Computed values

1. ScTaC2 in R-3m, Pb-on-Ta substitution, substitution level 1/7: PBEsol substitution energy 8.09 eV
2. NbMoSe4 in P-6m2, Ta-on-Mo substitution, substitution level 1/4: r²SCAN (remark: doubtful: it includes the strain energy of another functional's geometry) substitution energy -0.63 eV
3. Hf2S2SeTe in P3m1, Zr substituting for Hf (6-fold site), 1 in 8: optB88-vdW (remark: doubtful: it includes the strain energy of another functional's geometry) substitution energy 0.00 eV
4. rutile-type ZrO2, F-on-O substitution, substitution level 1/16: PBE (remark: doubtful: it includes the strain energy of another functional's geometry) substitution energy 0.98 eV
5. Si8C5Ge3 in P-4, Sb-on-Ge substitution (site 1 of 2), substitution level 1/6: LDA (remark: doubtful: it includes the strain energy of another functional's geometry) substitution energy 1.51 eV
6. SnGeSi in P3m1, Al substituting for Sn (next to 4 Ge), 1 in 8: rSCAN (remark: doubtful: it includes the strain energy of another functional's geometry) substitution energy -0.24 eV
7. Mg3F2Br4 in I4/mmm, Se-on-Br substitution, substitution level 1/16: PBEsol substitution energy 2.30 eV
8. Ti3Co4Al5 in Pm, Hf substituting for Ti (site 3 of 3), 1 in 6: PBEsol substitution energy 0.22 eV
9. GeSi2N4 in Pm, O-on-N substitution (site 4 of 8), substitution level 1/16: rVV10 (remark: doubtful: it includes the strain energy of another functional's geometry) substitution energy 0.46 eV
10. NaAlSTe in Pmm2, Bi substituting for Te, 1 in 8: SevenNet-l3i5 (machine-learned potential) substitution energy 1.17 eV
11. half-Heusler ScPtSb in F-43m, Zr-on-Sc substitution, substitution level 1/16: PBE (remark: doubtful: it includes the strain energy of another functional's geometry) substitution energy 1.18 eV
12. CaPd2Si2 in I4/mmm, Ge-on-Si substitution, substitution level 1/10: WC (remark: doubtful: it includes the strain energy of another functional's geometry) substitution energy 0.22 eV